Computed values

Crystal  Space group  Functional  Cell volume per atom [Å³ per atom]
hexagonal Fe1 H2 Mg2 O5  P6_3/mmc, no. 194  r²SCAN+rVV10  9